compound	space group	method	DOS near E<sub>F</sub> (about ±0.2 eV) [states/eV per atom]
Co<sub>2</sub>YGe<sub>2</sub>	I4/mmm, tetragonal	AM05	0.662